Calculated properties

With r²SCAN on r²SCAN+rVV10 geometries, we obtain for a surface N atom (bonded to 2 Si, and to Hf of the adsorbate; 1.4 Å below the adsorbate-free surface's top heavy atom) beside the adsorbed product of the step Hf-N-H* + SiH2I2 → Hf-N-SiH2I* + HI (earlier: HfCl4 binds at N-H and loses Cl as HCl, then NH3 replaces the grafted group's Cl with NH2, releasing HCl (three times)) on β-Si3N4(0001) with 6.0 NH2 and 6.0 NH per nm² (coverage 0.67 per nm²) (remark: the product may have lower forms) a ground-state QTAIM charge of N of -2.16 e and a Bader charge of N with the core hole (hole charge included) of -1.64 e.